DFT results

AgCu2PdF8 in C2/m
functional: r2SCAN+U
site moments (Ag): 0.49 μB
site moments (Cu): -0.76 μB
site moments (Pd): 1.30 μB

monoclinic CuLiPaS3 in No. 11
functional: r2SCAN
mean Bader charge (Li): 0.90 e
mean Bader charge (Cu): 0.43 e
mean Bader charge (Pa): 2.15 e
mean Bader charge (S): -1.16 e